TiVMo3 (Cmcm) by r2SCAN -> nearest-neighbour V–Mo distance 2.62 Å, minimum Mo–Mo interatomic distance 2.66 Å, nearest-neighbour Ti–Mo distance 2.69 Å